r²SCAN+rVV10 predicts that originally adsorbate-free NiSi(010) (space group setting Pnma, shortest cell edge b) after an uptake of 3.5 I atoms/nm² (cell area 1.13 nm²) (remark: a rebuilt layer, which a real surface needn't reach; the starting surface has a lower form) has a mean net atomic charge (Bader) before modification, surface Si that gains 1 added I neighbours of 0.28 e, a ⟨q_Bader⟩ after modification, surface Si coordinated by 1 added I of 0.57 e, an average length of intact back bonds to Ni and Si before modification, for surface Si that bonds to 1 added I of 2.357 angstrom and a mean back-bond length after the modification step for surface silicon bearing 1 added I (intact bonds to nickel and silicon only) of 2.351 angstrom.
scalar-relativistic ωB97M-V gives an isolated system of one neutral copper atom and one neutral platinum atom (lowest electronic state found, head-on collision, vs. center-of-mass energy) (remark: not checked against measurements) a minimum approach distance at an energy of 300 eV of 0.877 angstrom, a minimum approach distance at an energy of 1000 eV of 0.658 angstrom and a minimum approach distance at an energy of 3000 eV of 0.4849 angstrom.
optB88-vdW on rev-vdW-DF2 geometries predicts that an ordered monolayer of the phosphonic acid C12H27O3P (R-PO(OH)2 → RPO3H* + ½ H2, R = dodecyl) on bare Cu(100) (5.26 molecules per nm², 2 per cell) (remark: this kind of calculation missed its lab check; such changes were mostly too negative; noisy by about 0.05 eV; a proton has passed between the heads, so the equation gives their average form) has a Φ_coated − Φ_uncoated of -0.79 eV.
r²SCAN with HSE06 band edges gives a H atom occupying a Ge lattice site in tetragonal ordered Ge₀.₂₅Si₀.₇₅ (P4̄m2) (ordered structure, atoms exchanged with the bulk elements) (remark: not checked against measurements) a defect formation energy E^f for a mid-gap Fermi level of 3.21 eV and an equilibrium charge state for a mid-gap Fermi level of 0.00 e.
G0W0@r²SCAN + r²SCAN relaxation energies predicts that a Fe atom occupying a C lattice site in 3C-silicon carbide (remark: less sure for a partly filled d or f shell; not converged with the cell's size; not checked against measurements) has a (1+/0) thermodynamic transition level above the valence band edge of 1.84 eV.
PBE0-D3(BJ)//ωB97X-D3(BJ) predicts that the gas-phase dissociative ionization e⁻ + AlMe(CF3) → Al(CF3)⁺ + CH3 + 2 e⁻ (remark: not checked against measurements) has an E_th (thermochemical, 0 K) of 10.43 eV.
optB88-vdW//rev-vdW-DF2 gives the splitting of SiF₃CH₃* into CH₃* and SiF₃* on the CoSi₂(111) surface with silicon as the outermost layer (remark: not checked against measurements) a ΔE_rxn (species adsorbed separately) of -0.39 eV.
r²SCAN predicts that an O atom (bonded to 3 Ga; 2.60 Å from the defect) at interstitial H (charge -1; as H on metal; nearest metals Zn at 1.7 Å, Zn at 1.8 Å, Ga at 2.5 Å, Zn at 3.1 Å and Ga at 3.3 Å) in Ga-Zn-O in the amorphous phase (Ga:Zn at. ratio 1:1) (remark: not checked against measurements; a learned potential made the glass; usually not the lowest form at this charge; without the cell's charged background, about 0.2 eV higher per unit of positive charge; with the core hole its sign may differ) has an O 1s XPS binding energy shift (initial-state approximation) referenced to the mean of all O sites in the defect-free film of 0.07 eV and a defect-induced initial-state shift in the O 1s binding energy of the same atom of -0.18 eV.
r²SCAN+rVV10 gives one W atom on free-standing monolayer 1H-WS2 with a vacancy of one W and three of its S neighbours (cut from the upper face) (in its adsorbed configuration, reached from the upper face) a Bader charge on the W atom of 1.11 e, a Hirshfeld magnetic moment of W of 0.20 Bohr magnetons, a total magnetic moment of 2 Bohr magnetons, a nearest-neighbour W–S distance of 2.36 angstrom and a shortest W-W distance of 2.75 angstrom.
HSE06 (partly with r²SCAN force constants) + T-matrix and Boltzmann transport gives a Be atom occupying a Hf lattice site in monoclinic hafnium oxide (1E20 defects/cm3 of charge -2, Be shifted off its lattice site (interstitial-like, adjacent vacancy), phonon scattering by carriers not included) (remark: the same calculation in r2SCAN missed its lab check on dopants that give free carriers; the defect's scattering is probably a little low; the host's anharmonic force constants fit less well than usual) a mean phonon scattering rate at 1.5 THz due solely to defect-induced IFC changes of 21 ns⁻¹, a mean phonon scattering rate at 2 THz due solely to defect-induced IFC changes of 130 ns⁻¹, a mean phonon scattering rate at 3 THz due solely to defect-induced IFC changes of 93 ns⁻¹, a mean phonon scattering rate at 4 THz due solely to defect-induced IFC changes of 80 ns⁻¹, a mean phonon scattering rate at 6 THz due solely to defect-induced IFC changes of 94 ns⁻¹ and a mean phonon scattering rate at 8 THz due solely to defect-induced IFC changes of 99 ns⁻¹.
r²SCAN predicts that the 10 non-hydroxyl O atoms (those within 4 Å of the defect) at interstitial H (charge -1; as a hydroxyl; nearest metals In at 2.7 Å, In at 2.8 Å, In at 2.8 Å, Ga at 2.9 Å and Zn at 3.3 Å) in a-InGaZnO (In:Ga:Zn = 3:1:2) (remark: not checked against measurements; a learned potential made the glass; it may ionize in a larger cell; metals trap two of the electrons, and in HSE06 such forms are almost never as stable as charge +1; without the cell's charged background, about 0.2 eV higher per unit of positive charge) has a mean initial-state O 1s core-level shift (CLS) in binding energy vs. the same atoms without the defect of -0.04 eV.
HSE06 gives a Si interstitial in diamond cubic silicon (Fd3̄m) (charge -1, spin 1/2, about C2v symmetry, nucleus: Si with 4 Si at 2.35 to 2.37 Å, 5.25 Å from the atom with the most spin, mean of 4 alike) (remark: probably depends on the cell's size; sensitive to the k-mesh; rough, as it's sensitive to the k-mesh; the isotropic part lacks core polarization) a ²⁹Si isotropic hyperfine coupling constant of -5.22 MHz and an anisotropic HF interaction constant b for ²⁹Si (defined by A∥ = a + 2b) of -1.48 MHz.
PBE0-D3(BJ) gives the gas-phase reaction BBr3 → BBr2 + Br (remark: not checked against measurements) a ΔH_rxn at 298 K of 405.6 kJ mol⁻¹ and a reaction entropy at 298 K and 1 bar of 144 J/(mol K).
PBE0-D3(BJ)//ωB97X-D3(BJ) predicts that the vapor-phase elimination of atomic Br from NH₂Br to give NH₂ (remark: not checked against measurements) has a D_0 of 2.13 eV.
PBE0-D3(BJ)//ωB97X-D3(BJ) predicts that the gas-phase dissociative ionization e⁻ + TeMe(SH) → Te(SH)⁺ + CH3 + 2 e⁻ (remark: not checked against measurements; a ground state's spin is unsure) has an E_th (thermochemical, 0 K) of 10.65 eV.
ωB97M-V without VV10//ωB97X-D3(BJ) gives gaseous MoO2(OMe)2 (name: dimethoxodioxomolybdenum) (remark: not checked against measurements) a mean static electronic polarizability ⟨α⟩ of 11.9 Å³.
HSE06 + Boltzmann transport with a constant relaxation time gives hexagonal Hf₅Sn₃ (P6₃/mcm) (DFT-r2SCAN optimised crystal structure) (remark: the same calculation in r2SCAN missed its lab check on Hall coefficients for a constant mean free path) a weak-field ordinary Hall coefficient at 295 K with the magnetic field along the a axis of 1.03 ×10⁻¹⁰ m³/C, a weak-field ordinary Hall constant at 295 K for a c-axis field (positive if hole-like) of 16.3 ×10⁻¹⁰ m³/C and a directionally averaged low-field Hall coefficient R_0 at T = 295 K of 6.11 ×10⁻¹⁰ m³/C.
r²SCAN ΔSCF on HSE06 geometries gives an O atom (bonded to 2 Al at 1.79 to 1.86 Å and 1 Zr at 2.06 Å; 2.9 Å from the defect's centre; 1.0 Å into the amorphous Al2O3 from the interface) at interstitial H (charge +1; at the interface) in a stack of amorphous ZrO2 on amorphous Al2O3 (remark: atoms' shifts narrowly missed their lab check; one small model of the interface) an O 1s chemical shift relative to the same atom in the absence of the defect of 0.20 eV.
PBEsol (partly with r²SCAN force constants) + T-matrix and Boltzmann transport gives an In atom occupying an Al lattice site in zincblende aluminum phosphide (neutral, defect concentration 1 × 10²⁰ cm⁻³) (remark: the same calculation in r2SCAN missed its lab check) a mean phonon-defect scattering rate at 1 THz (mass perturbation only) of 0.57 ns⁻¹, a mean phonon-defect scattering rate at 1.5 THz (mass perturbation only) of 4.9 ns⁻¹, a mean phonon-defect scattering rate at 2 THz (mass perturbation only) of 42 ns⁻¹, a mean phonon-defect scattering rate at 3 THz (mass perturbation only) of 110 ns⁻¹, a mean phonon-defect scattering rate at 4 THz (mass perturbation only) of 48 ns⁻¹ and a mean phonon-defect scattering rate at 6 THz (mass perturbation only) of 39 ns⁻¹.
HSE06 on r²SCAN geometries gives an O atom (neighbours Ga at 1.86 Å (which has 4 O), Zn at 1.93 Å (4 O), In at 2.28 Å (5 O), In at 2.63 Å (4 O); 2.73 Å from the defect) at an O vacancy (charge 0; the missing O was bonded to 2 In and 2 Zn; nearest metals In at 1.8 Å, In at 2.2 Å, Zn at 2.4 Å, Zn at 3.0 Å and Zn at 3.4 Å) in a-InGaZnO (In:Ga:Zn = 1:1:4) (remark: such values missed their lab check; a learned potential made the glass; it may ionize in a larger cell) a ¹⁷O NMR quadrupolar coupling parameter C_Q of 3.93 MHz and an electric field gradient asymmetry parameter of 0.77.
optB88-vdW//rev-vdW-DF2 gives the decomposition Al(C₂H₅)Cl₂* → Al(C₂H₅)Cl* + Cl* over Al-terminated γ-TiAl(110) (remark: the same calculation in rev-vdW-DF2 missed its lab check) a reaction barrier measured from the adsorbed reactant of 0.21 eV and an E_TS relative to the gas-phase reactant of -1.60 eV.
B3LYP-D4/C-PCM gives the third transition state in the aqueous cleavage of the Si-O bond of Si(OSiH3)2F-OSiH3 (a cluster model of SiO2) by water (helped by NH3) (3 further explicit waters, etchant at 1 mol/L, associative path; at this point: Si-O breaks and H transfer) a d(Si–O) for the bond to the leaving group of 2.290 angstrom and an imag. freq. (abs. value) of 123 cm⁻¹.
r²SCAN predicts that an O atom (bonded to 1 In, 2 Ga and 1 Zn; 2.89 Å from the defect) at interstitial H (charge -1; as a hydroxyl; nearest metals Ga at 2.3 Å, Zn at 2.4 Å, In at 2.6 Å, Zn at 2.9 Å and In at 3.0 Å) in amorphous InGaZnO4 of low density (4.75 g/cm³) (remark: not checked against measurements; a learned potential made the glass; metals trap two of the electrons, and in HSE06 such forms are almost never as stable as charge +1; without the cell's charged background, about 0.2 eV higher per unit of positive charge; with the core hole its sign may differ) has an O 1s XPS binding energy shift (initial-state approximation) referenced to the mean of all O sites in the defect-free film of 0.60 eV and a defect-induced initial-state shift in the O 1s binding energy of the same atom of -0.05 eV.
transition-state theory on r²SCAN+rVV10 gives the reaction O-H* + Ru(EtCp)2 → O-Ru(EtCp)* + EtCpH (Ru(EtCp)2 = bis(ethylcyclopentadienyl)ruthenium) at a full inhibitor layer of butylphosphonic acid (bound by BuPO3H2 + OH* → PC4H10O3* + H2O; 3.4 per nm²), less one molecule per cell, on a-TiO₂ with a surface OH coverage of 4.1 per nm² (in-plane cell area 1.46 nm², pressure of the gas 10 Pa) (remark: not checked against measurements; a higher saddle may lie on the way; an unconfirmed saddle; one patch of a glass that a learned potential made; the reference layer relaxed to a lower form; with estimated vibrations) a lg(A/s⁻¹) for the forward reaction of the adsorbed reactant, T = 250 °C of 12.7.